{"formula": "ScBi2AlO6", "sg": "R-3", "xc": "PBEsol", "harmonic mean of the directional hole effective masses [m_e]": 1.305, "polycrystalline shear modulus in the Voigt-Reuss-Hill approximation [GPa]": 77.99, "polycrystalline Young's modulus (Hill) [GPa]": 194.2, "elastic tensor component C11 [GPa]": 261.1, "elastic tensor component C12 [GPa]": 96.75}